adsorbate-free hexagonal La2O3(0001), surface O atom (bonded to 4 La; 1.0 Å below the adsorbate-free surface's top heavy atom) beside reacted SiH2Cl2 (split into ClH2Si (on La and O) and Cl (on La)), 0.83 nm⁻² coverage by r2SCAN ΔSCF on r2SCAN+rVV10 geometries (remark: its lab check passed, but had no case like this; other products may be lower; a little less sure, as it converged slowly) -> O 1s binding energy (referenced to the vacuum level of the adsorbate-free surface, calibrated to one measured line) 532.95 eV
clean α-Al2O3(1-102), surface O atom (bonded to H and 3 Al; donating an H bond to O; 0.1 Å above the adsorbate-free surface's top heavy atom) beside reacted acetic acid (split into C2H3O2 (on Al) and H (on O)), 0.82 nm⁻² coverage by PBEsol ΔSCF on r2SCAN+rVV10 geometries (remark: other products may be lower) -> O 1s binding energy (referenced to the vacuum level of the adsorbate-free surface, calibrated to one measured line) 538.11 eV, O 1s binding energy shift relative to the substrate peak 1.99 eV
bare Ti(0001) surface, O atom (in OH; bonded to H, and to 3 Ti of the surface) of reacted acetic acid (split into C2H3O (on Ti) and OH (on Ti)), 0.84 nm⁻² coverage by RPBE ΔSCF on r2SCAN+rVV10 geometries (remark: its lab check passed, but had no case like this; other products may be lower) -> O 1s core-level binding energy relative to E_F (calibrated against one experimental peak) 532.71 eV
bixbyite In2O3 exposing an adsorbate-free (111) plane, surface O atom (bonded to 2 In, and to Ti of the adsorbate; 0.1 Å below the adsorbate-free surface's top heavy atom) beside reacted TiCl4 (split into Cl3Ti (on In and O) and Cl (on In)), 0.56 nm⁻² coverage by HSE06 ΔSCF on r2SCAN+rVV10 geometries (remark: its lab check passed, but had no case like this; other products may be lower) -> O 1s binding energy (referenced to the vacuum level of the adsorbate-free surface, calibrated to one measured line) 535.55 eV, O 1s binding energy shift relative to the substrate peak 0.65 eV
bare zinc-blende ZnS(110), O atom (bonded to H and C; donating an H bond to O) of intact adsorbed acetylacetone (enol), 0.82 nm⁻² coverage by r2SCAN ΔSCF on r2SCAN+rVV10 geometries (remark: its lab check passed, but had no case like this) -> O 1s binding energy (referenced to the vacuum level of the adsorbate-free surface, calibrated to one measured line) 539.25 eV
hydroxyl-free, siloxane-reconstructed α-quartz SiO2(0001) surface, surface O atom (bonded to Si, and to Hf of the adsorbate; 1.5 Å above the adsorbate-free surface's top heavy atom) beside the adsorbed product of the step Hf(NEtMe)4 → Hf(NEtMe)3* + NEtMe*, 0.70 nm⁻² coverage by HSE06 ΔSCF on r2SCAN+rVV10 geometries (remark: its lab check passed, but had no case like this; the product may have lower forms) -> O 1s binding energy (referenced to the vacuum level of the adsorbate-free surface, calibrated to one measured line) 535.58 eV, O 1s binding energy shift relative to the substrate peak -2.72 eV
Si(110), with one H on each top Si atom, O atom (in CH3O2; bonded to C, and to Si of the surface) of reacted HCOOH (turned into CH3O2 (with H from the slab, on Si)), coverage 0.80 per nm² by HSE06 ΔSCF on r2SCAN+rVV10 geometries (remark: other products may be lower) -> O 1s binding energy (referenced to the vacuum level of the adsorbate-free surface, calibrated to one measured line) 536.38 eV
fluorinated m-HfO2(-111) at a coverage of 18.3 F atoms nm⁻², O atom (bonded to 2 H, and to Hf of the surface; donating an H bond to F) of intact adsorbed H2O, 0.76 nm⁻² coverage by r2SCAN ΔSCF on r2SCAN+rVV10 geometries (remark: its lab check passed, but had no case like this; the surface is metastable, as it has a lower form; a bond of the surface opens) -> O 1s binding energy (referenced to the vacuum level of the adsorbate-free surface, calibrated to one measured line) 540.88 eV, O 1s binding energy shift relative to the substrate peak 3.05 eV, ΔBE_initial(O 1s) vs. substrate peak 0.93 eV, final-state (screening) contribution to the O 1s binding energy shift from the substrate line 2.12 eV
hydroxylated anatase TiO2(001) at a terminal OH coverage of 4.7 nm⁻², O atom (bonded to H and C; accepting an H bond from O, donating 2 H bonds to O) of intact adsorbed acetylacetone (enol), 0.78 nm⁻² coverage by HSE06 ΔSCF on r2SCAN+rVV10 geometries (remark: the real surface's full reconstruction is left out) -> O 1s binding energy (referenced to the vacuum level of the adsorbate-free surface, calibrated to one measured line) 539.06 eV, O 1s binding energy shift relative to the substrate peak 3.30 eV
bare Ta(110), O atom (in C4O4W; bonded to C, and to 3 Ta of the surface; one of 3 alike) of the adsorbed product of the step W(CO)5* → W(CO)4* + CO* (earlier: W(CO)6 dissociates at its bond to CO), coverage 0.81 per nm² by RPBE ΔSCF on r2SCAN+rVV10 geometries (remark: its lab check passed, but had no case like this; the product may have lower forms) -> O 1s core-level binding energy relative to E_F (calibrated against one experimental peak) 532.10 eV
bare Ir(111) surface, O atom (in CH2O; bonded to C, and to 2 Ir of the surface) of the adsorbed product of the step OMe* → H2C=O* + H* (earlier: OMe is adsorbed alone), 0.98 nm⁻² coverage by PBEsol ΔSCF on r2SCAN+rVV10 geometries (remark: the product may have lower forms) -> O 1s core-level binding energy relative to E_F (calibrated against one experimental peak) 530.78 eV
bare Cu(100), O atom (bonded to 4 Cu of the surface) of adsorbed atomic O, coverage 0.99 per nm² by r2SCAN ΔSCF on r2SCAN+rVV10 geometries -> O 1s core-level binding energy relative to E_F (calibrated against one experimental peak) 529.26 eV
hydroxylated wz-ZnO(0001) (5.6 μ-OH nm⁻²), surface O atom (bonded to Zn, and to Sn of the adsorbate; 0.7 Å above the adsorbate-free surface's top heavy atom) beside the adsorbed product of the step O-SnMe(NMe2)2* + H2O → O-SnMe(NMe2)(OH)* + HNMe2 (earlier: SnMe(NMe2)3 binds at O-H and loses NMe2 as HNMe2), 0.92 nm⁻² coverage by PBEsol ΔSCF on r2SCAN+rVV10 geometries (remark: its lab check passed, but had no case like this; the slab has an unscreened polarization field; the slab's own field lowers the top's lines by roughly 0.2 eV against the substrate's; the product may have lower forms) -> O 1s binding energy (referenced to the vacuum level of the adsorbate-free surface, calibrated to one measured line) 532.30 eV, O 1s binding energy shift relative to the substrate peak -1.23 eV
clean (110)-oriented In0.5Ga0.5As surface, O atom (bonded to O, and to Ga of the surface) of intact adsorbed O3, 0.69 nm⁻² coverage by r2SCAN ΔSCF on r2SCAN+rVV10 geometries (remark: its lab check passed, but had no case like this; the alloy is an ordered stand-in; at best metastable, as a reacted form is lower; less sure, as electrons probably drifted into a level that the hole pulls down) -> O 1s binding energy (referenced to the vacuum level of the adsorbate-free surface, calibrated to one measured line) 535.67 eV
Ru(0001), with a quarter layer of O in hcp hollows (2×2), surface O atom (bonded to Ru, and to Si of the adsorbate; 0.9 Å above the adsorbate-free surface's top heavy atom) beside intact adsorbed SiH2, coverage 0.99 per nm² by r2SCAN ΔSCF on r2SCAN+rVV10 geometries (remark: its lab check passed, but had no case like this; a bond of the surface opens) -> O 1s core-level binding energy relative to E_F (calibrated against one experimental peak) 528.97 eV
β-Si3N4(0001) with 6.0 OH and 6.0 NH per nm², surface O atom (bonded to Si; accepting 3 H bonds from N; level with the adsorbate-free surface's top heavy atom) beside reacted Ta(NtBu)(NEt2)3 (turned into C16H40N4Ta (with H from the slab, with no bond to the surface)), coverage 0.67 per nm² by HSE06 ΔSCF on r2SCAN+rVV10 geometries (remark: its lab check passed, but had no case like this; the surface is metastable, as it has a lower form; other products may be lower) -> O 1s binding energy (referenced to the vacuum level of the adsorbate-free surface, calibrated to one measured line) 534.99 eV